Calculated properties

- a bilayer of H-WSTe (S-W-Te from the bottom) in AbA BaB stacking, sites lettered from the bottom, anions in capitals: optB86b-vdW (remark: not checked against measurements; rough, as the gap is nearly or fully closed) valence band maximum with respect to the top-surface vacuum level -3.289 eV, E_CBM − E_vac (top side) -3.211 eV
- bilayer PbBr2 of CdI2 type with parallel layers in AbC/BcA stacking, stacking written from the bottom layer up, anion sites capitalized: LDA (remark: not checked against measurements) valence band maximum with respect to the top-surface vacuum level -6.905 eV, E_CBM − E_vac (top side) -4.468 eV
- a bilayer of PtSSe (Se-Pt-S from the bottom) on SnS2 in AbC BaC stacking, sites lettered from the bottom, anions in capitals, strained to a common lattice: optB86b-vdW (remark: not checked against measurements) valence band maximum with respect to the top-surface vacuum level -6.510 eV, E_CBM − E_vac (top side) -6.246 eV
- SeWS/SWSe bilayer of Janus WSSe in the AbA BcB configuration, biaxial strain ε = -4%, site order: bottom to top, uppercase = anion: HSE06 on r2SCAN+rVV10 geometries (remark: not checked against measurements) Ev(Γ) vs. top-surface vacuum level -5.285 eV, contribution of layer 1 from the bottom to the valence band maximum 48 %, contribution of layer 2 from the bottom to the valence band maximum 52 %, E_CBM(0.53 Γ→K) − E_vac (top side) -3.315 eV, wavefunction weight on layer 1 from the bottom at the conduction band edge Ec 57 %, wavefunction weight on layer 2 from the bottom at the conduction band edge Ec 43 %
- monolayer ZrS2 on a polar monolayer of CuInP2Se6, √3×√3 on 1×1 cells, rotated by 30°, the polar layer strained to fit, the polar layer's dipole away from ZrS2, which lies on its side without the Cu: rev-vdW-DF2 (remark: not checked against measurements) valence band maximum with respect to the top-surface vacuum level -5.902 eV, E_CBM − E_vac (top side) -5.506 eV
- 5-layer stack of InSe in AbbA BccB CaaC BccB CaaC stacking, stacking written from the bottom layer up, anion sites capitalized: LDA (remark: not checked against measurements) valence band maximum with respect to the top-surface vacuum level -5.501 eV, E_CBM − E_vac (top side) -4.913 eV
- stack of α-In2Se3 (fourfold side up), α-In2Se3 (fourfold side down) and α-In2Se3 (fourfold side down) (bottom to top) in AcBbA CaAbC BcCaB stacking, stacking written from the bottom layer up, anion sites capitalized: LDA (remark: not checked against measurements; rough, as the gap is nearly or fully closed) valence band maximum with respect to the top-surface vacuum level -6.485 eV, E_CBM − E_vac (top side) -6.564 eV
- GaSe/SnSSe van der Waals heterostructure with GaSe below and SnSSe above, AbbA CbA stacked, SnSSe sequence Se-Sn-S from the bottom, stacking sequence read from the bottom up, capital letters denote anions, lattice-matched by strain: rev-vdW-DF2 (remark: not checked against measurements) valence band maximum with respect to the top-surface vacuum level -6.268 eV, E_CBM − E_vac (top side) -5.665 eV